First-principles data

monoclinic In3GaAl4Sb3As5 (Pm) by rSCAN (remark: doubtful: it includes the strain energy of another functional's geometry) → ΔE_mix vs. Pm In3GaAl4Sb8 and Pm In3GaAl4As8 21.03 meV/atom
monoclinic In3GaAl4Sb7As (Pm) by DFT (LDA) (remark: doubtful: it includes the strain energy of another functional's geometry) → ΔE_mix vs. Pm In3GaAl4Sb8 and Pm In3GaAl4As8 5.501 meV/atom